Interstitial B in wurtzite BeO (P63mc) (charge +3) was studied in r²SCAN, where its 4th shortest B–O interatomic distance equals 1.55 angstrom and its spring constant along the line from boron to the 4th closest oxygen atom equals 4.1 eV/Å².